{"formula": "a-InGaZnO4 functionalized with OH at 6.9 groups/nm²", "case": "surface O atom (bonded to Zn and Ga, and to Si of the adsorbate; 0.5 Å below the adsorbate-free surface's top heavy atom) beside intact adsorbed SiH2(NEt2)2, surface coverage 0.43 nm⁻²", "xc": "r2SCAN+rVV10", "remark": "one small patch, and a learned potential made the glass; the surface is metastable, as it has a lower form; at best metastable, as a reacted form is lower; a bond of the surface opens", "O–Zn bond length [Å]": 1.92, "O–Ga bond length [Å]": 1.94, "substrate–adsorbate bond distance d(O–Si) [Å]": 1.71}
{"formula": "hydroxyl-terminated wurtzite ZnO(0001) with bridging OH at a surface density of 5.6 nm⁻²", "case": "surface O atom (bonded to Zn, and to Cl of the adsorbate; accepting an H bond from O; 0.7 Å above the adsorbate-free surface's top heavy atom) beside reacted Cl2 (split into Cl (on Zn) and Cl (on O and Zn)), surface coverage 0.92 nm⁻²", "xc": "r2SCAN+rVV10", "remark": "the slab has an unscreened polarization field; other products may be lower", "O–Zn bond length [Å]": 2.00, "substrate–adsorbate bond distance d(O–Cl) [Å]": 1.69, "hydrogen-bond distance to the H of the donor O–H group [Å]": 1.68}